Calculated properties

Crystal & Symmetry & Case & Functional & Remark & Result \\
\hline
dissociation of adsorbed SiH$_2$I$_2$ into SiH$_2$I* and I* on Si-terminated CoSi$_2$(111) bearing 1.8 PF$_3$ per nm² & - & simulation cell of 1.12 nm² in the surface plane & RPBE//rev-vdW-DF2 & - & reverse activation barrier from the separately adsorbed products 1.49 eV; energy of the transition state less that on the clean surface, both relative to the gas 0.09 eV \\
amorphous In-Ga-Zn-O (In:Ga:Zn = 1:1:2) & - & O atom (bonded to 1 In, 1 Ga and 2 Zn at 1.79 to 2.39 Å), melt-quench model no. 7, without defects & DFT-r2SCAN & such values missed their lab check; a learned potential made the glass & quadrupole coupling C_Q of ¹⁷O 3.14 MHz; field-gradient asymmetry η 0.64 \\
reaction HCOOH* + I* → HCOO* + HI* on Mo(110) precovered with 5.3 I per nm² & - & simulation cell of 1.12 nm² in the surface plane & harmonic transition-state theory on optB88-vdW//rev-vdW-DF2 & the same calculation in rev-vdW-DF2 missed its lab check on clean surfaces' barriers; the layer rearranges into a higher form than its reference, and a lower one may exist & log10 of the forward rate constant in s⁻¹ (200 °C, per site at unit coverages) 1.7; log10 of the forward rate constant in s⁻¹ (300 °C, per site at unit coverages) 4.0; log10 of the forward rate constant in s⁻¹ (400 °C, per site at unit coverages) 5.5; log10 of the backward rate constant in s⁻¹ (300 °C, per site at unit coverages) 7.0 \\
amorphous In-Ga-Zn oxide (In:Ga:Zn = 1:4:1) & - & O atom (bonded to 2 Ga and 1 Zn; 3.05 Å from the defect) at interstitial H (charge -1; as a hydroxyl; nearest metals Zn at 2.3 Å, Ga at 2.3 Å, In at 2.5 Å, Ga at 2.8 Å and Ga at 3.0 Å) & LAK on r²SCAN geometries & such values missed their lab check; a learned potential made the glass; metals trap two of the electrons, and in HSE06 such forms are almost never as stable as charge +1 & quadrupole coupling C_Q of ¹⁷O 4.34 MHz \\
Si dangling bond (backed by three Si) with Al in place of the Si near the interface of SiO2 on Si0.75Ge0.25(001) strained to Si & - & 0.8 Å from interface 2 on the Si$_{0.75}$Ge$_{0.25}$ side & HISS & one site in one model; one charge is only metastable; the same calculation in HSE06 missed its lab check & transition level above valence band of Si0.75Ge0.25 (0/-1) 1.42 eV \\
the reaction Si3H8* → SiH3SiH2SiH2* + H* on Si-terminated C54-TiSi2(111) precovered with 15.4 F per nm² & - & 1.36 nm² cell & optB88-vdW//rev-vdW-DF2 & the same calculation in rev-vdW-DF2 missed its lab check on clean surfaces' barriers; the layer has a lower arrangement that the search missed; the surface itself rearranges; counts from the reactant's rearranged layer; may include a further rebuilding of the surface & energy of the transition state relative to the gas-phase reactant 1.02 eV \\
hydroxylated monoclinic HfO2(-111), with 2.3 terminal OH and 2.3 bridging OH per nm² & - & surface O atom (bonded to 2 Hf, and to Ga of the adsorbate; 0.7 Å below the adsorbate-free surface's top heavy atom) beside the adsorbed product of the step O-H* + O-Ga(OH)2* → (O)2Ga(OH)* + H2O (earlier: GaMe3 binds at O-H and loses Me as CH4, then H2O replaces the grafted group's Me with OH, releasing CH4 (twice)), coverage 0.76 per nm² & r²SCAN+rVV10 & the product may have lower forms & shortest bond length O-Hf 2.03 Å; longest bond length O-Hf 2.22 Å; bond length O-Ga (to the adsorbate) 1.82 Å \\
bare bixbyite Y$_2$O$_3$(111) surface & - & reaction Y* + CH3COOH(g) → Y(CH3COO)* + H* (on O) at a top Y atom (originally bonded to 5 O), lateral cell area of 1.94 nm² & rev-vdW-DF2//r²SCAN+rVV10 & not checked against measurements; a state may be metastable & reaction energy of the ligand's uptake -2.55 eV \\
LiF & #225 & (211) cleavage, cleaved between atomic layers 0.81 Å apart, each surface terminated by both Li and F & DFT-r2SCAN & - & density of broken bonds 41.0 per nm²; longitudinal elastic stiffness along the plane's normal 169 GPa \\
amorphous In-Ga-Zn-O (In:Ga:Zn = 3:2:1) & - & O atom (bonded to 1 In, 1 Ga and 1 Zn; 2.54 Å from the defect) at an O vacancy holding two H (charge 0; as two H on metals; the missing O was bonded to 2 In, 1 Ga and 1 Zn; nearest metals Zn at 1.7 Å, Ga at 2.0 Å, In at 2.8 Å, In at 2.8 Å and In at 3.2 Å) & LAK on r²SCAN geometries & such values missed their lab check; a learned potential made the glass; includes a lasting rearrangement of the glass & quadrupole coupling C_Q of ¹⁷O 3.27 MHz \\
gaseous BCl(OEt) & - & name: chloro(ethoxo)boron & G0W0@ωB97X-D3(BJ)//ωB97X-D3(BJ) & not checked against measurements & binding energy of occupied level 7 (counted from the highest, with levels of like energy grouped) 13.0 eV; binding energy of occupied level 8 (counted from the highest, with levels of like energy grouped) 14.2 eV; binding energy of occupied level 9 (counted from the highest, with levels of like energy grouped) 14.7 eV; binding energy of occupied level 10 (counted from the highest, with levels of like energy grouped) 14.9 eV; binding energy of occupied level 11 (counted from the highest, with levels of like energy grouped) 15.3 eV; binding energy of occupied level 12 (counted from the highest, with levels of like energy grouped) 15.7 eV \\
adsorbate-free Ta(110) & - & C atom (in C5H12AlO; bonded to 2 H and Al, and to 3 Ta of the surface) of reacted AlMe2(OiPr) (split into C5H12AlO (on Ta) and H (on Ta)), coverage 0.81 × 10¹⁴ cm⁻² & RPBE ΔSCF on r²SCAN+rVV10 geometries & not checked against measurements; other products may be lower & core-level C 1s binding-energy shift (relative to C bonded to 3 H and Al in gaseous AlMe2(OiPr), after adding the adsorbate-free surface's work function) -1.48 eV \\
Ge(100)-(2×1) surface with every surface dimer terminated by one H per atom & - & etch step (*Ge)GeBr3 + Br(g) → *Ge• + GeBr4(g) (Br• breaking the last Ge-Ge back bond; once the site has reacted with 2 HBr), lateral cell area of 1.28 nm² & rev-vdW-DF2//r²SCAN+rVV10 & r2SCAN+rVV10 missed its lab check on barriers; a barrierless path may exist; its electronic state is in doubt; semilocal DFT tends to lower or remove radicals' barriers; without the halogen atom's spin-orbit coupling & transition-state energy (relative to the separated reactants) -0.86 eV \\
HfO$_2$ on SiO$_2$ (both amorphous) & - & Hf atom (bonded to 6 O at 1.98 to 2.20 Å; 3.7 Å from the defect's centre; 3.5 Å into the amorphous HfO2 from the interface) at interstitial H (charge +1; 4.0 Å into the amorphous HfO2 from the interface) in a stack & PBEsol ΔSCF on HSE06 geometries & atoms' shifts narrowly missed their lab check; one small model of the interface; includes a wider rearrangement of the stack; the frozen core made Hf's shifts 21% too large in test molecules & core-level Hf 4f binding-energy shift (relative to the same atom without the defect) 0.12 eV; initial-state part of the Hf 4f shift (relative to the same atom without the defect) 0.14 eV; final-state (screening) part of the Hf 4f shift (relative to the same atom without the defect) -0.02 eV \\
a Si dangling bond (backed by two Si and one O) near the interface of HfSiO4 on Si(001) & - & 0.7 Å into the Si from interface 1, the upper (001) face of Si against HfSiO4, total charge +1, reaction: Si-H + H on an anion → bare Si + H2 & DFT-HSE06 & one path at one site in one model; this method missed its lab check & energy of the transition state relative to the neutral dangling bond alone, H2 in the gas and a hole at the valence edge of Si -0.19 eV; energy of the final state relative to the neutral dangling bond alone, H2 in the gas and a hole at the valence edge of Si -0.29 eV \\
a-In-Ga-O (cation ratio In:Ga = 3:1) & - & O atom (bonded to 4 In; 3.89 Å from the defect) at an O vacancy with one H 3.2 Å away (charge -1; as H on metal; the missing O was bonded to 4 In; the metals nearest to the vacant site are In at 1.8 Å, In at 1.8 Å, In at 2.4 Å, In at 3.8 Å and In at 3.8 Å) & DFT-r2SCAN & such values missed their lab check; a learned potential made the glass; metals trap two of the electrons, and in HSE06 such forms are almost never as stable as charge +1; the sign means little, as η is near 1 & quadrupole coupling C_Q of ¹⁷O 2.17 MHz; field-gradient asymmetry η 0.90 \\